First-principles data

According to GGA-PBEsol, SiGeN2O (P2_1) has an isotropic shear modulus μ (Hill approximation) of 74.50 GPa, a VRH Young's modulus of 177.0 GPa, a mixing enthalpy with respect to Cmc21 Si2N2O and Cmc21 Ge2N2O of 2.529 meV atom⁻¹, a ν (Hill average) of 0.188, a longitudinal acoustic velocity (polycrystalline average) of 7.209 km/s and a shear sound speed (polycrystalline) of 4.469 km/s.